Within r²SCAN, BeCdSe₂ in No. 31 is found to have an E_form of -0.8 eV atom⁻¹. perovskite YGaO₃ in No. 62 was studied in HSE06, where its E_form equals -2.9 eV atom⁻¹. ZnIn₄Sb₄S in No. 160 was studied in PET-OMat-S (machine-learned potential), where its E_form equals -0.2 eV atom⁻¹. Within r²SCAN, CeSeH in No. 194 is found to have an E_form of -1.6 eV atom⁻¹. Within r²SCAN+rVV10, GeSb₂Se₄ in No. 166 is found to have an E_form of -0.2 eV atom⁻¹. Within HSE06, Ag₂Bi₂SeTe₃ in No. 12 is found to have an E_form of -0.2 eV atom⁻¹. Ca₂AgCuS₄ in No. 12 was studied in PET-OMAD-S (machine-learned potential), where its E_form equals -1.1 eV atom⁻¹. Ta₆VCr₂Co₃ in No. 71 was studied in r²SCAN+rVV10 (remark: doubtful), where its E_form equals -0.1 eV atom⁻¹.